1. hexagonal ScPdGa (space group P63/mmc, no. 194): WC density of states within about 0.2 eV of the Fermi energy 0.451 states/eV per atom
2. orthorhombic Al2In2SbTe3 (space group Imm2, no. 44): HSE06 (remark: doubtful: it includes the strain energy of another functional's geometry) ΔHf -0.2 eV atom⁻¹
3. C15 NbCr2 (space group Fd-3m, no. 227), under an applied pressure of 1.5 GPa: SCAN density of states within about 0.2 eV of the Fermi energy 1.043 states/eV per atom
4. Ba2AgPd3Al4 (space group P-4m2): PET-OMAD-S (machine-learned potential) volume per atom 21 A^3/atom